Simulation summary

Crystal	Space group	Method	Remark	Highest Γ-point phonon frequency [cm⁻¹]
C₇H₃N₂NaO₆	P3₁21, trigonal	r2SCAN+rVV10	without LO-TO splitting	3246
CaYAl₃O₇	P2₁, monoclinic	DFT (r2SCAN)	without LO-TO splitting	926